DFT results

rev-vdW-DF2 run on MnBi2Se2Te2 (R3m), -1% biaxial strain in the (0001) plane finished: average volume per atom = 28.5 Å³/atom
GFN1-xTB (tight binding) run on Ge2Si3 (No. 12), +2% equibiaxial strain in (001), other strain components zero finished: computed energy gap = 0.32 eV
r2SCAN run on YSc2N3 (P-3m1) finished: K_0 = 195 GPa
LDA run on Li2NaCrF6 (No. 225) finished: computed energy gap = 1.91 eV
rev-vdW-DF2 run on Pb2BiTaO6 (No. 25) finished: average volume per atom = 17.0 Å³/atom
PBE run on CaAl2PbO6 (No. 123), under an applied pressure of 1.5 GPa finished: DOS near E_F (about ±0.2 eV) = 0.539 states/eV per atom
PBE run on TiTaNbCo9 (No. 38), under uniaxial strain of +2% in the [100] direction (remark: doubtful: the cells may be in different spin or electronic states, so their differences needn't come from the stated change) finished: average volume per atom = 12.0 Å³/atom
PBEsol run on Ge3Si3N8 (No. 6), under uniaxial strain of -0.75% in the [100] direction finished: harmonic mean of the directional hole effective masses = 1.281 m_0, strain energy = 0.518 meV/atom, axial stress under uniaxial loading (tensile positive) = -1.841 GPa
PBEsol run on LiICl2 (No. 166) finished: harmonic mean of the directional hole effective masses = 1.196 m_0
PBE run on CsKSnCl6 (No. 216), -2.4% [001] uniaxial strain, lateral dimensions fixed finished: conduction-band effective mass = 0.58 m_0
PBE run on Sr2OF2 (Cmmm) (remark: doubtful) finished: harmonic mean of the directional hole effective masses = 3.280 m_0
PBE run on body-centered tetragonal Sn (No. 139), initial space group I4/mmm (remark: doubtful) finished: mean Fermi speed = 14.84 10⁵ m/s
PBEsol run on ZrTa3Si4 (No. 47) finished: computed energy gap = 0.00 eV
rSCAN run on HfSiCSn (No. 156) (remark: doubtful: it includes the strain energy of another functional's geometry) finished: formation energy per atom = 0.51 eV per atom
PBEsol run on FePb2TaO6 (No. 225), biaxial ε_∥ = -2%, (111) plane finished: unit cell dimension a = 7.916 Å, density = 10.01 g/cm^3, nearest-neighbor distance averaged over all atoms = 2.133 Å, min. Pb–1NN distance = 2.764 Å, maximum distance from Pb to its first-shell neighbors = 2.845 Å, relative change in the (111) interplanar spacing = 1.643 %
PW91 run on Ba3HfTi2O9 (No. 25) finished: computed energy gap = 2.14 eV